[RPBE on r²SCAN+rVV10 geometries] a shorted capacitor of polar (Pca21) Hf0.5Zr0.5O2 (111) between Ru(0001) electrodes, 6 cation planes thick, ordered alloy, hcp Ru strained to fit the film, abrupt single-domain model, polarization counted from cubic fluorite, with Al in place of the metal of the electrode's first plane at its top interface, at the top electrode (remark: the same calculation in r2SCAN+rVV10 missed its lab check; includes any change in the interface's bonding): ΔΦB for electrons (P away from electrode − P toward electrode) = -0.20 eV
[RPBE//r²SCAN+rVV10] H-terminated Ge(110) (one H per surface Ge atom), etch step (*Ge)(*GeH)2Ge(NH2) + HCl(g) → (*Ge)(*GeH)GeCl(NH2) + *GeH2 (HCl breaking the Ge-Ge chain bond), cell area 1.36 nm² (remark: r2SCAN+rVV10 missed its lab check on barriers; a higher saddle may lie on the way): relative TS energy (separated reactants = 0) = 1.75 eV, reverse barrier = 0.27 eV
[r²SCAN+rVV10 on rev-vdW-DF2 geometries] hydroxylated wurtzite ZnO(0001), with 5.6 bridging OH per nm², ordered monolayer of the aminosilane C12H29NSi (O-H* + R-SiMe2(NMe2) → O-SiMe2R* + HNMe2, R = octyl) (remark: this kind of calculation missed its lab check; the polar slab has an unscreened field): packing density with the lower energy per molecule (2.22 vs. 2.77) = 2.22 molecules/nm²
[harmonic transition-state theory on r²SCAN+rVV10//rev-vdW-DF2] HCN* → CN* + H* on Ir(100) (remark: the same calculation in rev-vdW-DF2 missed its lab check on barriers): 200 °C forward rate constant, log10(k/s⁻¹) = 7.4, 300 °C forward rate constant, log10(k/s⁻¹) = 8.4, 400 °C forward rate constant, log10(k/s⁻¹) = 9.2, common logarithm of the rate constant of the back reaction in s⁻¹ per site, at 300 °C and unit coverages = 5.8, log10 of the reaction probability per gas-surface collision at 300 °C = 0.0
[B3LYP-D4/C-PCM with no outer waters] aqueous [VO(C6H5O7)(H2O)2]⁻, distorted octahedral, doublet, ligand bound by 1 alcohol O and 2 carboxyl O, protonated at carboxyl O; ligand, in any protonation state: citrate: O–H bond length for the most positively charged H = 0.971 angstrom, ZPVE = 450.1 kJ/mol, coordination number of vanadium = 6
[rev-vdW-DF2] substitutional P on the W site in freestanding 2H-WSe2 monolayer (remark: such values missed their lab check): ε(+/0) − Ev = -0.01 eV, Ec − ε(+/0) = 1.61 eV, (+1/0) charge transition level relative to the vacuum level = -5.33 eV, ε(0/−) − Ev = 0.83 eV, Ec − ε(0/−) = 0.77 eV, (0/-1) charge transition level relative to the vacuum level = -4.49 eV
[HSE06-D3(BJ)] hydroxylated monoclinic HfO2(001), with 7.6 bridging OH per nm², band of the bend of OH bonded to two Hf (the 2nd highest in wavenumber of 3 such; 4 modes per cell), 1.1 nm² cell (remark: not checked against measurements): infrared intensity I⊥ (per cell, field perpendicular to the surface plane) = 79 km/mol
[DD-PBE0 on HSE06 geometries] zinc-blende GaP (space group F-43m), vacancy of Ga next to interstitial H, charge -1, spin 1/2, about Cs symmetry, nucleus: Ga with 4 P at 2.35 to 2.38 Å, 2.35 Å from the atom with the most spin (remark: the isotropic part lacks core polarization): A_iso(⁶⁹Ga) = -44.7 MHz, anisotropic part (A∥ − a_iso)/2 of the ⁶⁹Ga hyperfine interaction = -1.32 MHz
[r2SCAN meta-GGA] Al3Ni2 (space group P-3m1), vacancy-mediated migration of Fe, substituting for Ni, as a complex with a vacant Ni site (remark: not checked against measurements): impurity–vacancy binding energy (positive if attractive) = 0.13 eV
[binary-encounter-Bethe (BEB) theory on G0W0 levels//ωB97X-D3(BJ)] gaseous VO2, name: vanadium dioxide (remark: not checked against measurements): electron-impact ionization rate constant (Maxwellian EEDF, Te = 2 eV) = 1.9e-16 m³/s, electron-impact ionization rate constant (Maxwellian EEDF, Te = 3 eV) = 1.6e-15 m³/s, electron-impact ionization rate constant (Maxwellian EEDF, Te = 5 eV) = 1e-14 m³/s, electron-impact ionization rate constant (Maxwellian EEDF, Te = 10 eV) = 5e-14 m³/s
[HSE06 hybrid DFT] α-molybdenum ditelluride, interstitial Ta, μi = μi(pure element) for every species (remark: a lower state may be missing; a hybrid suits this metal reservoir poorly; not checked against measurements): defect formation energy ΔHD,q (q = -1, EF = EV) = 2.08 eV
[RPBE on r²SCAN geometries] Sb on Zr's site in amorphous Ru50Zr50, mean over sites (remark: not checked against measurements; a learned potential made the glass; only 1 site gave a value): site-substitution energy against elemental bulk Sb and Zr = 0.74 eV
[rev-vdW-DF2] PF3-precovered Ru(0001) (2.9 PF3 per nm²) with adsorbed NO, supercell area of 1.02 nm² (remark: this method missed its lab check on clean surfaces): energy of adsorption (negative = exothermic) = -2.83 eV, weakening of adsorption relative to the clean surface (positive if weaker) = 0.04 eV
[DFT (PBEsol)] a 3-atom Mn cluster on Si(100)-(2×1), with one H on each dimer atom, lowest form found, including any reaction with the surface (remark: the same calculation in r2SCAN+rVV10 missed its lab check; it reacts with the surface, and a lower structure may well be missing): cluster binding energy per atom with respect to atoms in vacuum (> 0 if bound) = 3.15 eV
[PBE0-D3(BJ)//ωB97X-D3(BJ)] gas-phase reaction SiCl(CH3)3 + CH3CH2OH → SiCl(CH3)2(OCH2CH3) + CH4: H(products) − H(reactants) at 298 K = -105.1 kJ/mol
[r2SCAN meta-GGA] amorphous InGaO_x (In/Ga = 1/1), 17 O atoms (those within 4 Å of the defect) at an O vacancy holding two H (charge 0; as two H on metals; the missing O was bonded to 2 In and 2 Ga; nearest metals Ga at 2.2 Å, Ga at 2.2 Å, In at 2.3 Å, In at 2.8 Å and In at 3.4 Å) (remark: not checked against measurements; a learned potential made the glass): mean O 1s ΔBE (initial state, same atoms, defective minus defect-free) = 0.02 eV
[r²SCAN+rVV10] SiMe3Cl adsorbed on bare TaC(100), coverage 0.78 per nm², intact (remark: at best metastable, as a reacted form is lower in r2SCAN+rVV10): slab deformation energy = 0.04 eV, adsorbate deformation energy = 0.06 eV, adsorbate-surface interaction energy E_int at the adsorbed geometry = -0.88 eV, ΔEc,nl on adsorption (nonlocal dispersion term) = -0.45 eV
[r²SCAN+rVV10//rev-vdW-DF2] SiH3SiH2SiH2 on the Ni-terminated (100) surface of δ-Ni2Si (axes b < a < c) bearing 2.9 CH2CHCH2 species per nm², supercell area of 1.05 nm² (remark: the same calculation in rev-vdW-DF2 missed its lab check on clean surfaces; the layer rearranges into a higher form than its reference, and a lower one may exist; an adsorbate has partly split): formation energy w.r.t. SiH4(g) + H2(g) = -2.21 eV, weakening of adsorption relative to the clean surface (positive if weaker) = 1.94 eV
[r²SCAN on HSE06 geometries] alpha-quartz germanium oxide (space group P3121), Mg on the Ge site, charge -1, spin 1/2, about C2 symmetry, nucleus: O with 2 Ge at 1.74 to 1.75 Å, 2.93 Å from the atom with the most spin, mean of 2 alike (remark: in a test radical the isotropic part was over 25% off the all-electron value): ¹⁷O isotropic hyperfine coupling constant = -0.14 MHz, ¹⁷O anisotropic HFCC A_aniso (A∥ = A_iso + 2A_aniso) = -4.13 MHz
[LAK on r²SCAN geometries] amorphous GaZnO_x (Ga/Zn = 1/2), Zn atom (bonded to 4 O; 3.82 Å from the defect) at an O vacancy holding one H (charge +1; as H on metal; the missing O was bonded to 2 Ga and 1 Zn; nearest metals Zn at 1.9 Å, Ga at 2.0 Å, Ga at 2.4 Å, Zn at 3.2 Å and Ga at 3.3 Å) (remark: such values missed their lab check; a learned potential made the glass): C_Q (e²qQ/h) of ⁶⁷Zn = 29.5 MHz
[r2SCAN meta-GGA] PbZrO3 (space group Pbam), Mo on Zr's site (remark: the spin is unsure): unpaired-electron count n_unp at a net charge of +2 = 0.0, unpaired-electron count n_unp at a net charge of +1 = 1, unpaired-electron count n_unp at a net charge of 0 = 2, unpaired-electron count n_unp at a net charge of -1 = 3, μ_Mo in the PAW sphere at defect charge state q = +1 = 0.82 μ_B, μ_Mo in the PAW sphere at defect charge state q = 0 = 1.62 μ_B
[DFT (PBEsol)] Pt (platinum) (space group Fm-3m), [11-2]-oriented open step edge on the (111) face, stepped (243) face without reconstruction, monolayer steps, 8.3 Å terrace width, 10-coordinate Pt atom counting bonds up to 3.32 Å: outward relaxation perpendicular to the vicinal surface relative to the bulk-terminated position = 0.19 angstrom, average bond length change relative to bulk = 0.5 %, centroid of the occupied d-projected DOS with respect to EF = -2.91 eV
[HSE06 ΔSCF on r²SCAN geometries] In2O3 in the amorphous state, O atom (neighbours In at 2.12 Å (which has 6 O), In at 2.15 Å (6 O), In at 2.21 Å (6 O)), melt-quench model no. 5, without defects (remark: not checked against measurements; a learned potential made the glass): ΔBE(O 1s) relative to the O mean in the defect-free film = -0.08 eV
[r²SCAN on r²SCAN+rVV10 geometries] 6-cation-layer rutile (P42/mnm) TiO2(110) slab in vacuum, unpassivated slab, 2×1 in-plane supercell, 2 Ga in place of Ti and 1 missing O per 38 Å², dopants in the second cation plane (remark: not checked against measurements): solution energy (taking up β-Ga2O3 and giving off rutile TiO2) = 0.949 eV per Ga, E_vac offset change vs. undoped film (dopant-side face − far face) = 0.41 eV
[r²SCAN on HSE06 geometries] HfZrO4 (space group Pc), Al on Hf's site next to W on Hf's site, polar orthorhombic phase, Hf and Zr in alternate (001) planes, charge -2, spin 3/2, about C1 symmetry, nucleus: Zr with 7 O at 2.05 to 2.29 Å, 3.42 Å from the atom with the most spin (remark: hardly checked against measurements for such a metal; the isotropic part is numerically unsure by about 3 MHz; the isotropic part lacks core polarization; in a test radical the isotropic part was over 25% off the all-electron value): ⁹¹Zr isotropic hyperfine coupling constant = -3.21 MHz
[rev-vdW-DF2] chemisorbed F on the Si-terminated (112) facet of tetragonal MoSi2, 8 F* per cell, areal density 9.7 nm⁻², weakest-binding F at its minimum-energy site, other F* staying adsorbed: largest atomic displacement in the host lattice caused by all the cell's fluorine atoms together = 1.05 angstrom, total host strain energy E_strain from all F atoms in the cell = 3.91 eV
[LAK on r²SCAN geometries] substitutional Si_(1−x)Zn_x (Fd-3m, x = 3.12%, [Zn] = 1.5×10²¹ cm⁻³), periodic neutral impurities, r2SCAN lattice of the undoped host, spin-orbit coupling neglected (remark: not checked against measurements): Fermi energy measured down from the top of the valence band in the dopant-free host with as many holes and a uniform neutralizing background = 0.589 eV
[HSE06 hybrid DFT] 4H-silicon carbide, complex formed by interstitial F and Be on the Si site, lowest-energy configuration for each charge state (remark: not checked against measurements): change in defect formation energy at -1.5% volumetric strain under hydrostatic deformation, charge state 0 = 192 meV, change in defect formation energy at +1.5% volumetric strain under hydrostatic deformation, charge state 0 = -191 meV, strain-induced shift in formation energy under -2% in-plane biaxial strain on (001), charge state q = 0 = 170 meV, strain-induced shift in formation energy under +2% in-plane biaxial strain on (001), charge state q = 0 = -294 meV, formation enthalpy change of the defect in charge state 0 with uniaxial loading along [100] to -1% strain, preferred orientation = 10 meV, formation enthalpy change of the defect in charge state 0 with uniaxial loading along [100] to +1% strain, preferred orientation = -73 meV
[PBEsol on r²SCAN geometries] Ru2Al3 (space group I4/mmm), W migration by the vacancy mechanism, on Al's site, paired with a vacancy of Al (remark: not checked against measurements): impurity–vacancy binding energy (positive if attractive) = 0.23 eV
[PBEsol ΔSCF on r²SCAN+rVV10 geometries] β-Si3N4 (0001) facet functionalized with NH2 at 6.0/nm² and NH at 6.0/nm², Hf atom (in a molecule with no bond to the surface; bonded to 3 N and 5 C) of intact adsorbed HfCp(NMe2)3, surface concentration Γ = 0.67 nm⁻² (remark: its lab check passed, but had no case like this; its calibration, in a metal, may not carry over; less sure for a transition metal in a compound): Hf 4f7/2 BE (vs. E_vac of the adsorbate-free surface, one-point calibration to experiment) = 19.45 eV
[r²SCAN+rVV10 on rev-vdW-DF2 geometries] unpassivated (0001) face of hexagonal La2O3, ordered monolayer of the carboxylic acid C5H10O2 (R-COOH → RCOO* + H*, R = butyl, H* on a surface anion), 2-molecule cell, 2.99 molecules/nm² (remark: this kind of calculation missed its lab check; such changes were mostly too negative; includes a rearrangement of the surface): change in work function after coating, taken as the vacuum-level step with band bending neglected = -0.87 eV
[LAK on r²SCAN geometries] BAs (F-43m) with Zn on 1.56% of the B sites (5.7×10²⁰ cm⁻³), periodic array of neutral dopants, at the undoped r2SCAN lattice, no spin-orbit coupling (remark: not checked against measurements): Fermi energy measured down from the top of the valence band in the dopant-free host with as many holes and a uniform neutralizing background = 0.249 eV